Simulation summary

crystal; symmetry; system; theory; average distance from each atom to its closest neighbor [Å]; vertical distance between the film's topmost and bottommost nuclei [Å]; shortest interatomic distance [Å]
Ba2YS3; P-3m1; (10-10) surface, 14.4 Å film; r²SCAN; 2.907; 13.54; 2.656
PdAu4In; C2/m; (100) surface, 8.7 Å film; r²SCAN; 2.802; 7.087; 2.774
ordered In0.5Ga1.5NAs(11-20) surface; R3m, rhombohedral; 3.6 Å thick film; PBEsol; 2.089; 3.270; 1.843
Na2 O4 Rb1 Sb1(100) surface; I-42m, tetragonal; 5.9 Å thick film; HSE06; 2.072; 4.810; 1.857
indium selenide In2Se5; I4/m, tetragonal; (100) slab, 10.9 Å thick film; r²SCAN; 2.548; 10.49; 2.386
intermetallic MgYAuCu(110) surface; F-43m, cubic; 9.5 Å thick film; r²SCAN; 2.780; 7.495; 2.741
Cu4Zn3Al2; P-3m1; (10-10) surface, 10.8 Å film; r²SCAN; 2.481; 9.290; 2.396
ordered CdS0.2Se0.4Te0.4(010) surface; Cm, monoclinic; 6.6 Å thick film; HSE06; 2.608; 5.045; 2.476